Simulation summary

We ran r²SCAN on a regular As-As bond with added O near the interface of Al2O3 on As-terminated GaAs(001) (1.0 Å into the GaAs from interface 1, the upper As-terminated (001) face of GaAs against Al2O3) (remark: one site in one model; a metastable level in HSE06; the passivant doesn't stay bonded at the defect; the defect moves or rebonds away from this site; includes a wider rearrangement of the stack; the same calculation in HSE06 missed its lab check) and found that its transition level above valence band of GaAs (+2/+1) is 0.16 eV.